Computed values

r2SCAN run on Mg-La-Sc compound Mg5La2Sc [I4/mmm, tetragonal], (100) surface, 7.5 Å slab (remark: doubtful: the cell's symmetry or starting geometry may have kept it from a lower structure) finished: distance between the film's outermost nuclei = 5.237 Å
PBEsol run on GeOSr3(001) [Pnma, orthorhombic], 14.1 Å slab finished: distance between the film's outermost nuclei = 13.16 Å, shortest distance between two atoms = 2.418 Å
HSE06 run on Rb2PtH6 [Fm-3m], (110) surface, 6.0 Å film finished: distance between the film's outermost nuclei = 4.974 Å, shortest distance between two atoms = 1.625 Å
PBEsol run on La2RhSn4 [Amm2], (010) surface, 11.5 Å film (remark: doubtful: the cell's symmetry or starting geometry may have kept it from a lower structure) finished: distance between the film's outermost nuclei = 9.702 Å
PBEsol run on cobalt aluminum boride Co3Al2B2 [Cmmm, orthorhombic], (100) surface, 4.4 Å slab (remark: doubtful: the cell's symmetry or starting geometry may have kept it from a lower structure) finished: distance between the film's outermost nuclei = 3.009 Å
HSE06 run on barium magnesium bismuth hydride BaMgBiH [P3m1, trigonal], (11-20) surface, 7.2 Å slab finished: distance between the film's outermost nuclei = 6.681 Å, shortest distance between two atoms = 1.797 Å
r2SCAN run on MoCuAl4 [P4/mmm], (101) surface, 6.7 Å film (remark: doubtful: the cells may differ in a second way, such as a distortion that only some of them made, so their differences needn't come from the stated change) finished: distance between the film's outermost nuclei = 4.686 Å, shortest distance between two atoms = 2.320 Å
r2SCAN run on K2NaCrH6 [Fm-3m], (110) surface, 8.5 Å film finished: distance between the film's outermost nuclei = 7.996 Å, shortest distance between two atoms = 1.697 Å
HSE06 run on AlHPRb(11-20) [P63mc, hexagonal], 4.0 Å slab finished: distance between the film's outermost nuclei = 2.926 Å, shortest distance between two atoms = 1.634 Å
r2SCAN run on dhcp FeH [P63/mmc], (11-20) surface, 5.2 Å film finished: distance between the film's outermost nuclei = 4.018 Å, shortest distance between two atoms = 1.757 Å
r2SCAN run on tantalum hydride TaH2 [Fm-3m, cubic], (111) surface, 15.6 Å slab finished: distance between the film's outermost nuclei = 14.53 Å, shortest distance between two atoms = 1.870 Å
HSE06 run on MgH2OCl2 [Pnma], (001) surface, 11.3 Å film finished: distance between the film's outermost nuclei = 11.06 Å, shortest distance between two atoms = 0.961 Å
HSE06 run on Cs2NaScH6 [Fm-3m], (110) surface, 6.3 Å film finished: distance between the film's outermost nuclei = 5.304 Å, shortest distance between two atoms = 1.929 Å
HSE06 run on CsHO7S2(010) [P-1, triclinic], 7.6 Å slab finished: distance between the film's outermost nuclei = 7.017 Å, shortest distance between two atoms = 1.013 Å
HSE06 run on HLaO(110) [F-43m, cubic], 9.9 Å slab finished: distance between the film's outermost nuclei = 8.534 Å, shortest distance between two atoms = 2.298 Å
PBEsol run on samarium hydride SmH2 [Fm-3m, cubic], (311) surface, 8.2 Å slab finished: distance between the film's outermost nuclei = 7.286 Å, shortest distance between two atoms = 2.234 Å